Computed values

formula & space group & case & method & remark & adsorption energy of OOH by RPBE [eV] \\
\hline
ScPtCu2 & Pmmn & slab: large & RPBE & +2.63 eV on another face & 2.17 \\
orthorhombic Cu2GeTe3 (101) surface & Imm2 & - & RPBE & relaxed again to a volume 9% larger than its try's & 3.46 \\